Q: What does DFT-HSE06 give for an O atom (bonded to 3 Al at 1.73 to 1.86 Å; 2.4 Å from the defect's centre; 2.7 Å into the amorphous Al2O3 from the interface) at an O vacancy (charge 0; 4.4 Å into the amorphous Al2O3 from the interface) in a stack of amorphous-Al2O3/β-Ga2O3(-201) stack (remark: one small model of the interface; the glass has partly ordered)?
A: The q_O (IAO, ground state) is -0.91 e.

Q: What does DFT-HSE06 give for an O atom (bonded to 3 Al at 1.78 to 2.08 Å; 1.9 Å from the defect's centre; 2.5 Å into the amorphous Al2O3 from the interface at the C face (000-1) of 4H-SiC) at an O vacancy (charge +2; 2.1 Å into the amorphous Al2O3 from the interface at the C face (000-1) of 4H-SiC) in a stack of Al2O3 on (0001) 4H-SiC (remark: one small model of the interface; includes a wider rearrangement of the stack)?
A: The q_O (IAO, ground state) is -0.87 e.

Q: What does DFT-HSE06 give for an O atom (bonded to 1 Zn at 1.96 Å and 2 In at 2.09 to 2.11 Å; 1.5 Å from the defect's centre; 2.3 Å into the amorphous InGaZnO4 from the interface) at a Ga vacancy with added H (charge -2; 3.0 Å into the amorphous InGaZnO4 from the interface) in a stack of amorphous SiO2 on an amorphous InGaZnO4 substrate (remark: one small model of the interface; includes a wider rearrangement of the stack)?
A: The q_O (IAO, ground state) is -0.95 e.

Q: What does DFT-HSE06 give for an O atom (bonded to 1 Si at 1.61 Å and 1 Hf at 2.01 Å with an angle of 141°; 0.1 Å into the amorphous SiO2 from the SiO2/HfO2 interface nearest the channel's lower face) in a stack of Si0.5Ge0.5(001) channel strained to Si with HfO2/SiO2 as gate dielectric (remark: one small model of the interface; the alloy is an ordered stand-in)?
A: The q_O (IAO, ground state) is -0.88 e.

Q: What does DFT-HSE06 give for an O atom (bonded to 1 Si at 1.63 Å and 1 Hf at 1.96 Å with an angle of 128°; 4.2 Å from the defect's centre; 2.0 Å into the amorphous SiO2 from the SiO2/HfO2 interface nearest the channel's upper face) at a Si dangling bond (backed by two Si and one Ge) with added Cl (charge 0; 0.5 Å into the amorphous SiO2 from the Si0.75Ge0.25/SiO2 interface at the channel's upper face) in a stack of HfO2/SiO2 on Si0.75Ge0.25(001) strained to Si (remark: one small model of the interface; the alloy is an ordered stand-in)?
A: The q_O (IAO, ground state) is -0.83 e.

Q: What does DFT-HSE06 give for an O atom (bonded to 3 Hf at 2.06 to 2.12 Å; 3.3 Å from the defect's centre; 1.8 Å into the amorphous HfO2 from the interface) at interstitial O (charge -2; 1.1 Å into the amorphous InGaZnO4 from the interface) in a stack of amorphous HfO2 on an amorphous InGaZnO4 substrate (remark: one small model of the interface; includes a wider rearrangement of the stack; atoms move off their sites)?
A: The q_O (IAO, ground state) is -0.78 e.